r2SCAN with half a core hole run on amorphous InGaZnO4, O atom (neighbours In at 2.10 Å (which has 5 O), In at 2.12 Å (5 O), In at 2.13 Å (5 O); 2.85 Å from the defect) at an O vacancy (charge +2; the missing O was bonded to 1 In, 1 Ga and 1 Zn; nearest metals Zn at 2.3 Å, In at 2.6 Å, Ga at 2.7 Å, Zn at 3.2 Å and In at 3.4 Å), spectral broadening 1 eV, measured ZnO peak used as the energy calibration standard (remark: not checked against measurements; a learned potential made the glass) finished: peak absorption cross section at the oxygen K edge (1st peak out of 3) = 1.43 Mb, O K-edge XAS peak cross-section (peak 2 of 3) = 0.61 Mb, absolute height of the 3rd of 3 oxygen K-edge absorption peaks = 0.58 Mb